- the reaction SiClOC(CH3)(CHC(CH3)(O))* → SiOC(CH3)(CHC(CH3)(O))* + Cl* on Ru/Si-terminated CsCl-type RuSi(110): harmonic transition-state theory on optB88-vdW//rev-vdW-DF2 (remark: the same calculation in rev-vdW-DF2 missed its lab check on barriers) base-10 logarithm of the forward reaction rate constant in s⁻¹ at 200 °C 4.0, base-10 logarithm of the forward reaction rate constant in s⁻¹ at 300 °C 5.8, base-10 logarithm of the forward reaction rate constant in s⁻¹ at 400 °C 7.1, log10 of the reverse reaction rate per site in s⁻¹ at unit coverages and 300 °C 11.4
- oxygen vacancy near the a-Al₂O₃/a-InGaZnO₄ interface, 5.1 Å into the amorphous Al2O3 from interface 1, total charge +1, reaction: H in the O vacancy → the vacancy + H on a nearby anion: HSE06 + transition-state theory with a kT/h prefactor (remark: one path at one site in one model; not checked against measurements) decadic logarithm of the forward rate constant in 1/s, corrected for zero-point energy, at 125 °C -15.9, decadic logarithm of the forward rate constant in 1/s, corrected for zero-point energy, at 400 °C -3.9, log10 of the reverse-reaction rate per second with zero-point vibrational energy correction, 125 °C 6.1, log10 of the reverse-reaction rate per second with zero-point vibrational energy correction, 400 °C 9.1
- the reaction Ni(CH3N(CH2)CH2CH2N(CH3)CH3)* → Ni* + CH3N(CH2)CH2CH2N(CH3)CH3* on Ni/Si-terminated NiSi(111): harmonic transition-state theory on RPBE//rev-vdW-DF2 (remark: the surface itself rearranges; a lower minimum than the products' lies just after the saddle) log10 of the reverse reaction rate per site in s⁻¹ at unit coverages and 300 °C 11.1
- a-InGaZnO₄ (cooling rate 3 K/ps), Ga atom (bonded to 4 O at 1.82 to 1.90 Å), defect-free, quenched sample 8: LAK on r2SCAN geometries (remark: such values missed their lab check; a learned potential made the glass) ⁷¹Ga NMR quadrupolar coupling parameter C_Q 13.6 MHz
- Ir in Fm3̄m, freestanding 0.68 nm (110) film, 5 atomic layers, with 9.5 O atoms/nm² adsorbed in an ordered layer on the top face: r2SCAN (remark: this method missed its lab check on elements' work functions) electron work function W, mean of the top and bottom sides 6.12 eV
- W(110)/monoclinic HfO₂(010)/W(110) with an excess of 5.6 O atoms nm⁻², O atom (bonded to 2 Hf at 2.02 to 2.05 Å and 1 W at 2.05 Å; 1.9 Å into the monoclinic HfO2(010) from the electrode's outer plane) in a stack: LAK ΔSCF on r2SCAN geometries (remark: atoms' shifts narrowly missed their lab check; one small model of the interface; the oxide's binding energies are probably too high) O 1s CEBE (zero at E_F, scale calibrated to one measured line) 530.71 eV
- adsorbed PH₃ on the Si₀.₅Ge₀.₅(100)-2×1 surface with singly H-terminated dimers (one H per dimer atom), coverage 0.82 per nm², intact: ωB97M-V//r2SCAN+rVV10 (remark: not checked against measurements; one random arrangement of the alloy) E_slab+ads − E_slab − E_ads,free -0.31 eV
- NaCl-type AlN with Si on 6.25% of cation sites, compensated by 2.08% cation-site vacancies, stress-free, one quasi-random Al44Si3N48 cell: LDA (remark: not checked against measurements) unit-cell dimension a 4.001 Å
- wurtzite AlN in P63mc, Si on Al's site, charge 0, spin 1/2, about Cs symmetry, nucleus: N with 1 Si at 1.81 Å and 3 Al at 1.90 to 1.92 Å, 1.81 Å from the atom with the most spin: r2SCAN on HSE06 geometries (remark: this charge is never the stable one) C_Q(¹⁴N) 1.03 MHz, spin density integrated over the atom's Voronoi cell 0.055 electrons
- clean Ru(0001) surface, reaction Ru(EtCp)2 → C14H17Ru* + H* (by C-H scission; Ru(EtCp)2 = bis(ethylcyclopentadienyl)ruthenium) at a full inhibitor layer of butanethiol (bound by BuSH → C4H9S* + ½ H2; 5.7 per nm²), less one molecule per cell,, 1.57 nm² cell, gas at 10 Pa: transition-state theory on r2SCAN+rVV10 (remark: not checked against measurements; an unconfirmed saddle; assumes that the H is carried off; with estimated vibrations) log10 of the net rate per site in s⁻¹ at 150 °C, ignoring competing reactions -2.2, log10 of the net rate per site in s⁻¹ at 250 °C, ignoring competing reactions -2.1, log10 of the net rate per site in s⁻¹ at 350 °C, ignoring competing reactions -2.0
- tetragonal (P4mm) PbZr₀.₅Ti₀.₅O₃(001) sandwiched between short-circuited Ag(001) electrodes, 17 cation planes thick, ending in PbO, ordered alloy, fcc Ag strained to fit the film, single domain, at the interface that the polarization points away from: r2SCAN+rVV10 (remark: not checked against measurements; an interface reacted) out-of-plane separation Δz between the film's outermost cations and the electrode's terminating plane 2.51 Å, out-of-plane buckling of the electrode's atomic layer adjacent to the film 0.00 Å, net charge of the nearer electrode half by Bader partitioning, normalised to interface area 2.48 e/nm², average Bader charge of the film's outermost O atoms -1.17 e, signed distance from the film's outermost cation plane to its outermost oxygen atom (outward positive) 1.14 Å
- reaction 1/2 [NiCl2]2(g) + 5/4 Si2H6(g) → NiSi2(s) + 1/2 SiCl4(g) + 15/4 H2(g): RPBE//rev-vdW-DF2 (remark: this method missed its lab check, putting depositions too far uphill) E_elec(products) − E_elec(reactants) -3.11 eV, reaction free energy at 200 °C with each gas at 1 bar -4.13 eV, reaction free energy at 300 °C with each gas at 1 bar -4.32 eV, reaction free energy at 400 °C with each gas at 1 bar -4.51 eV
- polar orthorhombic (Pca21) ZrO2 with Ca on 3.12% of the cation sites and compensating vacancies on 1.56% of the O sites, (001) film at 0% biaxial strain, one quasi-random Zr31CaO63 cell, lowest unconstrained path found for polarization reversal in 32 formula units: HSE06 on r2SCAN+rVV10 geometries (remark: not checked against measurements) polarisation switching barrier 28.3 meV per formula unit
- polar orthorhombic (Pca21) Hf0.5Zr0.5O2 with Lu on 3.12% of the cation sites and Ta on 3.12% of the cation sites, stress-free, one quasi-random Hf15Zr15LuTaO64 cell, uniform polarization reversal with the polar and spacer layers swapping roles: PBEsol (remark: not checked against measurements; another path to the same state is lower) polarisation switching barrier 91.6 meV per formula unit
- 4H-SiC, substitutional platinum impurity at the silicon site, in its lowest form at each charge: DD-r2SCAN (remark: not checked against measurements) P_min (q = +1, E_F at VBM), lowest principal value of the elastic dipole tensor P_ij (P > 0 for expansion) 7.6 eV, elastic dipole P_mid (intermediate eigenvalue, positive for outward expansion of the crystal), charge +1, E_F = VBM 7.6 eV, largest eigenvalue of the defect force-dipole tensor at charge +1, with the Fermi level at the valence band edge (positive when the defect expands the lattice) 11.9 eV
- Si-doped antipolar orthorhombic Pbca Hf₀.₅Zr₀.₅O₂ with 6.25% of the cation sites occupied by Si, clamped to the polar phase's (111) plane at -3% biaxial strain, in its own lowest orientation, one quasi-random Hf15Zr15Si2O64 cell: r2SCAN+rVV10 (remark: not checked against measurements) shortest pseudocubic lattice parameter 4.955 Å, intermediate pseudocubic lattice constant 5.010 Å, largest pseudocubic lattice parameter 5.163 Å
- gas-phase dissociation Si(nBu)F2⁻ → SiF2 + nBu⁻: ωB97M-V//ωB97X-D3(BJ) (remark: not checked against measurements) D(0 K) 3.26 eV
- amorphous In-Ga-Zn oxide (In:Ga:Zn = 1:1:4), Ga atom (bonded to 4 O; 3.77 Å from the defect) at interstitial H (charge -1; as a hydroxyl; nearest metals Zn at 2.3 Å, In at 2.6 Å, Ga at 2.7 Å, In at 2.8 Å and Ga at 2.8 Å): HSE06 on r2SCAN geometries (remark: such values missed their lab check; a learned potential made the glass; it may ionize in a larger cell; metals trap two of the electrons, and in HSE06 such forms are almost never as stable as charge +1; the sign means little, as η is near 1) ⁷¹Ga NMR quadrupolar coupling parameter C_Q -14.6 MHz
- interstitial nitrogen impurity at the [11̄0]-axis Σ9 (221) symmetric tilt boundary in RuAl (CsCl prototype), 1.25 solute atoms per nm²: LAK + Landauer transport (remark: the same calculation in r2SCAN missed its lab check on pure metals' clean boundaries; may not be converged) Δγ_GB (specific resistance change from the clean GB) 0.124 fΩ m², resistance-area product 1.02 fΩ m², average reflection probability R 58.5 %, G/A (Landauer) 0.5710 ×10¹⁵ S/m²
- gaseous ZrCl(NH2)3, name: triamidochlorozirconium: ωB97M-V//ωB97X-D3(BJ) (remark: not checked against measurements; the ion is at best metastable; a dipole-bound anion wouldn't show in this basis) EA (adiabatic) -0.09 eV
- the gas-phase dissociation TiCl3(OiPr)⁻ → TiCl3 + OiPr⁻: ωB97M-V//ωB97X-D3(BJ) (remark: not checked against measurements) D(0 K) 4.63 eV
- amorphous In-Ga oxide (In:Ga = 3:1), O atom (bonded to 3 In; 3.92 Å from the defect) at an O vacancy (charge 0; the missing O was bonded to 4 In; nearest metals In at 1.9 Å, In at 2.1 Å, In at 2.3 Å, In at 3.0 Å and Ga at 3.2 Å): r2SCAN (remark: such values missed their lab check; a learned potential made the glass; it may ionize in a larger cell) NQCC C_Q for ¹⁷O 3.88 MHz, asymmetry η_Q of the quadrupole coupling tensor 0.41
- Gd/Nb co-substituted Pca2₁ HfO₂ (Gd on 3.12% of cation sites, Nb on 3.12% of cation sites), stress-free, one quasi-random Hf30GdNbO64 cell, uniform polarization reversal with oxygen crossing the cation planes, through Pbcm: HSE06 on r2SCAN+rVV10 geometries (remark: 4f levels left out) calculated band-gap energy (at the transition state) 4.80 eV
- gas-phase reaction BiH2(OiPr) → BiH3 + Me2CO: CCSD(T)//PBE0-D3(BJ) (remark: not checked against measurements) 298 K reaction enthalpy 43.7 kJ mol⁻¹
- Si(001)–SiO₂ interface model 2, O atom (bonded to 2 Si at 1.61 to 1.62 Å with an angle of 159°; 3.5 Å from the defect's centre; 0.2 Å into the Si from the interface) at a Si dangling bond (backed by three O) (charge 0; spin moment 1 μB; 2.6 Å into the amorphous SiO2 from the interface) in a stack: HSE06 (remark: one small model of the interface) O IAO charge (ground state) -0.91 e
- HfZrO4 in Pc, Al on Hf's site next to a vacancy of O, polar orthorhombic phase, Hf and Zr in alternate (001) planes, charge +2, spin 1/2, on the O site with 2 Hf and 2 Zr at a mean 2.19 Å, about C1 symmetry, nucleus: Zr with 7 O at 2.01 to 2.36 Å, 2.36 Å from the atom with the most spin: PBEsol on HSE06 geometries (remark: the isotropic part lacks core polarization) ⁹¹Zr anisotropic hyperfine coupling constant b (A∥ = a + 2b) -0.75 MHz
- densified non-crystalline SiO₂, one H2 molecule, at one cell's bottleneck, in a ring of 6 Si and 6 O atoms, centred 1.85 Å from the nearest atom of the undisturbed glass, closest contact H to O 2.06 Å, at the transition state: r2SCAN+rVV10 (remark: the glass is a bond-switching model) ω_harm of the guest (highest mode, fixed host) 4520 cm⁻¹, harmonic wavenumber ν̃ of the 2nd highest guest mode in a rigid glass matrix 930 cm⁻¹, rigid-host harmonic frequency ω of guest mode 3 (in descending order of frequency) 820 cm⁻¹, 4th highest harmonic frequency from the guest-only partial Hessian 720 cm⁻¹, 5th highest harmonic frequency from the guest-only partial Hessian 370 cm⁻¹
- reaction HBr + In(OH)₂(SbH₂)(H₂O) → InBr(OH)₂(H₂O) + SbH₃ in aqueous solution, undissociated molecules at 1 mol/L in pure water, no explicit solvent: r2SCAN-D4/SMD//B3LYP-D4 (remark: checked against only a few measurements) reaction Gibbs energy Δ_rG at 25 °C -46.9 kJ mol⁻¹
- amorphous HfO₂ with 6.7 OH groups/nm², F atom (in C5HF6O2; bonded to C; one of 6 alike) of reacted hexafluoroacetylacetone (enol) (split into C5HF6O2 (on Hf) and H (on O)), coverage 0.84 per nm²: r2SCAN+rVV10 (remark: one small patch, and a learned potential made the glass; other products may be lower) bonded F–C distance 1.35 Å, z coordinate relative to the highest non-hydrogen atom of the slab without adsorbate 0.5 Å
- Pt(110) substrate with a pseudomorphic Ta coating: rev-vdW-DF2 (remark: the same calculation in r2SCAN+rVV10 missed its lab check on wetting) energy change per atom on transferring metal from its unstrained bulk to monolayer 1 (negative when it wets) -0.77 eV, film growth energy per atom for monolayer 2, referenced to the relaxed bulk metal 0.31 eV, film growth energy per atom for monolayer 3, referenced to the relaxed bulk metal -0.06 eV, excess surface energy of the monolayer-covered substrate over the bare substrate, bulk-metal reference -1.11 J m⁻², binding energy per atom of the first monolayer relative to free atoms (positive = bound) 9.02 eV, energy of the substrate-capped first monolayer relative to the uncapped overlayer, per film atom -1.33 eV
- wurtzite AlN containing 33.3 at.% lutetium relative to total cations, (0001) film at +1% biaxial strain, one quasi-random Al32Lu16N48 cell: LDA (remark: not checked against measurements) longitudinal bulk acoustic wave velocity along the c axis, open circuit 6.42 km/s
- amorphous In-Ga-Zn-O (In:Ga:Zn = 1:3:2), O atom (neighbours Ga at 1.89 Å (which has 4 O), Ga at 1.90 Å (4 O), Zn at 2.26 Å (5 O), In at 2.37 Å (4 O); 2.73 Å from the defect) at an O vacancy (charge +1; the missing O was bonded to 1 In and 2 Ga; nearest metals In at 2.1 Å, Ga at 2.1 Å, Ga at 2.8 Å, Ga at 3.2 Å and Ga at 3.3 Å): r2SCAN (remark: a learned potential made the glass; it may ionize in a larger cell; this form is never the stable one in HSE06) site-projected s spin magnetisation (PAW sphere) 0.016 electrons, atomic p spin population (PAW sphere) 0.055 electrons